compound  space group  case  measured  functional  remark  result
trigonal W3V2TaC3  P3m1, no. 156  on the lattice of TaNb2W3C3  -  r²SCAN  -  DOS near EF (about ±0.2 eV) 0.431 states/eV per atom
Ba2MnO3  Immm  -  -  PBEsol  -  speed of sound (longitudinal, polycrystalline) 4.840 km s⁻¹; aggregate shear-wave velocity VS 2.630 km s⁻¹; Debye temperature derived from elastic moduli 342.8 K
rhombohedral Pb2Sn2SSe3  R3m, no. 160  -  -  AM05  doubtful: the gap is so narrow that the bands may be inverted  directionally averaged hole effective mass (harmonic mean) 0.273 m0
BaMn2Bi2  I4/mmm  at 2 GPa  -  PBEsol  without LO-TO splitting  maximum zone-center phonon frequency (no LO-TO splitting) 199 1/cm
Bi2Ir  Fm-3m  -  -  LDA  -  bulk modulus 120 GPa
trigonal Cs3HF2  P-3m1, no. 164  -  -  MS0  -  volume 29.1 Å³/atom
trigonal zinc oxide  P3m1, no. 156  +2.4% biaxial strain in the (0001) plane  unstrained ZnO (hexagonal): band gap = 3.3 eV (4 K, direct)  r²SCAN  -  calculated band gap 1.14 eV
monoclinic Sn4Se5S3  Cm, no. 8  -  -  PBEsol+D3(BJ)  -  CBM effective mass 0.33 m0
hexagonal diamond Si  P63/mmc  +0.5% uniaxial strain along [0001]  unstrained Si (diamond structure, Fd-3m): smallest direct gap = 3.35 eV (at Gamma point)  WC  -  calculated minimum vertical band gap 1.015 eV
Ga2In2TeS3Se2  P1  -  -  HSE06  -  calculated band gap 2.08 eV
SrLaPt2Zn2  P-3m1  -  -  PBEsol  doubtful  DOS near EF (about ±0.2 eV) 0.570 states/eV per atom
trigonal Bi2PtNi  P-3m1, no. 164  -  -  HSE06  -  Debye temperature derived from elastic moduli 197.8 K
CH3Cl  Cmc21  at 3 GPa  -  HSE06+D3  -  distance from chlorine to the furthest atom in its first coordination sphere 1.766 Å; volume change -19.04 %
Ca4N2ClI  R-3m  +2.4% biaxial strain in the (11-20) plane  -  HSE06  -  unit-cell parameter a 3.786 Å; c 42.67 Å; theoretical density 3.356 g/cm3; average nearest-neighbour interatomic distance 2.643 Å; shortest center-to-vertex distance in the Cl coordination polyhedron 3.029 Å; distance from chlorine to the furthest atom in its first coordination sphere 3.060 Å
wolframite-type scandium tantalate  -  +2% uniaxial strain along [100], other dimensions held  -  PBEsol  -  static k value 25.2
hexagonal TlKO2  P63/mmc, no. 194  -  -  B1WC  -  calculated minimum vertical band gap 2.075 eV